DFT results

Formula  Symmetry  Case  Method  Remark  Result
HfZrC  P3m1  -  r²SCAN+D3(BJ)-ATM  -  DOS within ~0.4 eV of E_F 0.680 states/eV per atom
CsB3H3  Fm-3m  neutral H monovacancy (V_H), 28-atom host supercell  WC  -  total spin moment per cell 1 μB; max. atomic spin moment m_s 0.144 μB
Sr2Mg4SnGe3  C222  Ba on the Sr site (Ba_Sr), on 1 of 6 sublattice sites  LDA  doubtful  DOS within ~0.4 eV of E_F 0.206 states/eV per atom
CaPb4S5  Immm  neutral Ca-on-Pb antisite defect (Ca_Pb) (site 2 of 2), 30-atom host supercell  HSE  -  calculated widest band gap in the vicinity of the Fermi level 1.693 eV; calculated highest occupied to lowest unoccupied eigenvalue gap 1.693 eV